First-principles data

optB88-vdW//rev-vdW-DF2 gives CH3CCH3* → CH3CCH2* + H* on Al/Cu-terminated η2-CuAl(001) (axes b < c < a) (remark: the same calculation in rev-vdW-DF2 missed its lab check) an activation energy from the adsorbed reactant of 1.06 eV.
RPBE//rev-vdW-DF2 gives the dissociation of adsorbed CH3CHCH3 into adsorbed CH3CHCH2 and H on the N/Ti-terminated TiN(100) surface an activation energy from the adsorbed reactant of 1.29 eV.
RPBE//rev-vdW-DF2 gives Rh(CH2CHCH2)3* → Rh(CH2CHCH2)2(CH2CHCH)* + H* on Rh(211) already carrying 7.9 × 10¹⁴ O adatoms/cm² (A = 1.78 nm²) (remark: the reactant is unbound in this method, so this means little) an activation energy from the adsorbed reactant of 0.49 eV.
RPBE//rev-vdW-DF2 gives HCOOH(ads) → HCO(ads) + OH(ads) on F-covered Mo(321), initial F coverage 10.8 atoms nm⁻² (A = 1.11 nm²) (remark: the reactant is unbound in this method, so this means little) an activation energy from the adsorbed reactant of 1.04 eV.